First-principles data

Q: What does r²SCAN give for interstitial H next to interstitial H in anatase TiO2 (I41/amd) (charge +2, C2h symmetry, atom: the other of the defect's two H, with 1 O as neighbours)?
A: The H···A distance (A = nearest acceptor faced by O–H, here O) is 2.14 Å, the O···O separation in the O–H···O contact with the nearest acceptor that the bond faces is 2.61 Å and the O-H···O angle to the nearest acceptor that the O-H bond points toward is 108 deg.

Q: What does RPBE at r2SCAN's lattice give for a N–H defect pair (N(O)–H(i)) in monoclinic gallium(III) oxide (q = 0, 3-coordinate O site, point group Cs)?
A: The H···O distance from the defect H atom to the nearest acceptor it points toward is 1.694 Å and the nitrogen–hydrogen bond distance in the defect center is 1.034 Å.

Q: What does r²SCAN give for a vacancy–H defect pair (V(Hf)–H(i)) in monoclinic hafnia (charge -1, at a 3-fold site of O, C1 symmetry, atom: the defect's H, with 1 O as neighbours) (remark: the structure may be metastable in r2SCAN; the structure changed as it relaxed)?
A: The H···A distance (A = nearest acceptor faced by O–H, here O) is 2.23 Å, the O···O separation in the O–H···O contact with the nearest acceptor that the bond faces is 3.07 Å and the O-H···O angle to the nearest acceptor that the O-H bond points toward is 143 deg.

Q: What does r²SCAN give for the H interstitial (H(i)) in HZO (Pc, no. 7) (polar orthorhombic phase, Hf and Zr in alternate (001) planes, charge +1, C1 symmetry, atom: the defect's H, with 1 O, 1 Zr and 1 Hf as neighbours)?
A: The H···A distance (A = nearest acceptor faced by O–H, here O) is 1.99 Å, the O···O separation in the O–H···O contact with the nearest acceptor that the bond faces is 2.73 Å and the O-H···O angle to the nearest acceptor that the O-H bond points toward is 131 deg.

Q: What does r²SCAN give for a N–H defect pair (N(O)–H(i)) in wurtzite zinc oxide (P63mc, no. 186) (charge state 0, Cs symmetry)?
A: The H···O distance from the defect H atom to the nearest acceptor it points toward is 2.32 Å, the nitrogen–hydrogen bond distance in the defect center is 1.028 Å and the total spin magnetic moment is 0 μ_B.